KFeF6 (space group #148) by DFT-HSE06 (remark: doubtful: it includes the strain energy of another functional's geometry) → enthalpy of formation -2.1 eV/atom
thorium oxide difluoride (space group #59) by SCAN → enthalpy of formation -4.3 eV/atom; vs lab value: ThOF2 (phase not stated): formation enthalpy = -398.8 kcal/mol, or -4.323 eV/atom
calcium sulphite (space group #14) by DFT-PBEsol → enthalpy of formation -2.3 eV/atom; vs lab value: CaSO3 (phase not stated): formation enthalpy = -1159.4 kJ/mol (298 K)
YAu2GaAl (space group P4/nmm) by SevenNet-l3i5 (machine-learned potential) → enthalpy of formation -0.7 eV/atom
AlIr2Cu21 (space group P2/m) by DFT-HSE06 → enthalpy of formation 0.0 eV/atom
RuCuO3 (space group R-3) by DFT-r2SCAN (remark: doubtful: it includes the strain energy of another functional's geometry) → enthalpy of formation -0.9 eV/atom
ZnIn2SnN4 (space group #6) by DFT-r2SCAN → enthalpy of formation -0.1 eV/atom
NiAs-type platinum monobismuthide (space group #194) by RPA@r2SCAN → enthalpy of formation -0.3 eV/atom